Within HSE06 hybrid DFT, Sb2OTe2 in C2/m is found to have a calculated E$_{gap}$ of 0.41 eV.

hexagonal Co$_4$Ni$_3$ in P6$_3$/m, hexagonal was studied in r2SCAN meta-GGA, where its Ni magnetic moment equals 0.80 μB.

trigonal InSnVCl$_6$ in P312, trigonal was studied in r2SCAN+U+rVV10, where its number of electrons in occupied 3d states per V atom equals 3.4, its occupied V 3d band centre relative to the VBM equals -2.49 eV, its number of electrons in occupied 3p states per Cl atom equals 5.4 and its occupied Cl 3p band centre relative to the VBM equals -3.31 eV.

Rb3Tl3CuCl8 in C2/m was studied in r2SCAN+U+rVV10, where its average volume per atom equals 33.8 Å³ per atom.